{"formula": "W3CrCN3", "sg": "P3m1, #156", "xc": "PET-OMat-S (machine-learned potential)", "lowest zone-center optical phonon frequency (negative if imaginary) [cm-1]": 70.26}
{"formula": "hexagonal La2O3", "sg": "P-3m1", "case": "-3% biaxial strain in the (0001) plane", "xc": "r2SCAN", "lowest zone-center optical phonon frequency (negative if imaginary) [cm-1]": 101.3, "mean electronic dielectric constant ε∞": 4.432, "zero-frequency electronic refractive index (directional average)": 2.105, "ne − no": -0.059, "lab value": "unstrained La2O3 (P-3m1): electronic permittivity = 4 (from refractive index squared), refractive index = 1.89 (at 2000 nm)"}
{"formula": "Ba2TiRuO6 (barium titanium ruthenium oxide)", "sg": "P4/mmm, #123", "xc": "SevenNet-l3i5 (machine-learned potential)", "lowest zone-center optical phonon frequency (negative if imaginary) [cm-1]": -212.4}
{"formula": "Ba2AlTaO6 (barium aluminum tantalum oxide)", "sg": "P4/mmm, #123", "xc": "SevenNet-0 (machine-learned potential)", "lowest zone-center optical phonon frequency (negative if imaginary) [cm-1]": 91.95}
{"formula": "ordered Cd0.5Hg0.5Te", "sg": "P3m1, #156", "case": "+1% (0001) biaxial strain", "xc": "PET-OMat-S+D3(BJ) (machine-learned potential)", "lowest zone-center optical phonon frequency (negative if imaginary) [cm-1]": 20.88}
{"formula": "ordered YSc2.5Ga0.5N4", "sg": "P4/mmm, #123", "case": "-1% (001) biaxial strain", "xc": "PBEsol", "lowest zone-center optical phonon frequency (negative if imaginary) [cm-1]": -121.4}
{"formula": "ordered Si0.5Ge0.5O2", "sg": "Cmmm, #65", "xc": "LDA", "lowest zone-center optical phonon frequency (negative if imaginary) [cm-1]": 182.7}
{"formula": "spinel Ni2MnO4", "xc": "SevenNet-l3i5 (machine-learned potential)", "remark": "not the ground state", "lowest zone-center optical phonon frequency (negative if imaginary) [cm-1]": 130.3}